Simulation summary

Calculations on the reaction O-H* + HfCp2Me2 → O-Hf(C5H5)2Me* + CH4 (HfCp2Me2 = bis(cyclopentadienyl)dimethylhafnium) on amorphous Al2O3 surface with an OH density of 7.2 nm⁻² (10 Pa gas pressure, 1.11 nm² cell) with transition-state theory on rev-vdW-DF2//r2SCAN+rVV10 (remark: this method missed its lab check on sticking probabilities; includes a surface proton's move; one patch of a glass that a learned potential made; the slab has a lower form) yield a Arrhenius activation energy of the reaction from the adsorbed state (250 °C) of 0.11 eV and a log10 of the rate constant of the reaction from the adsorbed state in s⁻¹ (250 °C) of 12.0. Calculations on the reaction C2H3O2* + H2O → AcOH + OH* at a full inhibitor layer of acetic acid (bound by AcOH + OH* → C2H3O2* + H2O; 5.6 per nm²) on Cu2O(100) with 5.6 bridging OH per nm² (a model of copper's native oxide) (1.43 nm² cell, gas at 10 Pa) with transition-state theory on rev-vdW-DF2//r2SCAN+rVV10 (remark: r2SCAN+rVV10 missed its lab check on layers' densities and losses; the reference surface relaxed to a lower form; the top comes before the co-reactant splits) yield a Arrhenius activation energy of the reaction from the adsorbed state (250 °C) of 0.80 eV, a log10 of the rate constant of the reaction from the adsorbed state in s⁻¹ (250 °C) of 4.6, a log10 of the reverse rate constant in s⁻¹ (250 °C) of 2.9 and a log10 of the reaction probability per collision (250 °C) of -9.8. Calculations on the reaction [CH3S]* + HfCl4 → Cl* + [CH3S]HfCl3 at a full inhibitor layer of methanethiol (bound by MeSH → CH3S* + ½ H2; 6.1 per nm²) on Cu (111), bare (10 Pa gas pressure, 1.48 nm² cell) with transition-state theory on r2SCAN+rVV10 (remark: not checked against measurements; from a constrained structure, not a true saddle; with estimated vibrations) yield a Arrhenius activation energy of the reaction from the adsorbed state (250 °C) of 0.62 eV, a log10 of the prefactor of the reaction from the adsorbed state in s⁻¹ (250 °C) of 13.1, a log10 of the rate constant of the reaction from the adsorbed state in s⁻¹ (250 °C) of 7.2 and a log10 of the reaction probability per collision (250 °C) of -6.3. Calculations on the reaction O-H* + Ru(tmm)(CO)3 → O-Ru(CO)3(tmm·H)* (Ru(tmm)(CO)3 = tricarbonyl(trimethylenemethane)ruthenium) at a full inhibitor layer of methanesulfonic acid (bound by MeSO3H + OH* → CH3SO3* + H2O; 3.4 per nm²), less one molecule per cell, on amorphous SiO2 with 4.1 OH per nm² (1.45 nm² cell, gas at 10 Pa) with transition-state theory on r2SCAN+rVV10 (remark: not checked against measurements; from a constrained structure, not a true saddle; one patch of a glass that a learned potential made; the slab has a lower form; with estimated vibrations) yield a Arrhenius activation energy of the reaction from the adsorbed state (250 °C) of 1.33 eV, a log10 of the prefactor of the reaction from the adsorbed state in s⁻¹ (250 °C) of 11.9, a log10 of the rate constant of the reaction from the adsorbed state in s⁻¹ (250 °C) of -0.8, a log10 of the reverse rate constant in s⁻¹ (250 °C) of 6.7 and a log10 of the forward rate per site in s⁻¹, ignoring the reverse reaction (250 °C) of -7.3.